Calculated properties

hybrid DFT (HSE06) predicts that a substitutional B impurity (Ga or In site) at the In<sub>0.5</sub>Ga<sub>0.5</sub>P/GaAs(001) interface (incorporated dose: 1.56x10^14 at/cm2) has a site energy when replacing gallium in the interior of GaAs, with the main interface site taken as zero of 0.09 eV, an impurity energy on the Ga sublattice in the fourth atomic plane of GaAs, referenced to the principal interfacial site of 0.01 eV, a site energy w.r.t. the main interface site (substituting for Ga, 1st In<sub>0.5</sub>Ga<sub>0.5</sub>P atomic layer) of 0.00 eV and a site energy when replacing gallium in the interior of In<sub>0.5</sub>Ga<sub>0.5</sub>P, with the main interface site taken as zero of 0.08 eV.